First-principles data

O vacancy plus F close to the interface between orthorhombic-phase HfO2(100) and amorphous SiO2, 0.3 Å into the orthorhombic HfO2 from interface 1 by DFT-r2SCAN (remark: one site in one model; shallow levels aren't counted) => stable charge across the gap of orthorhombic HfO2 1 e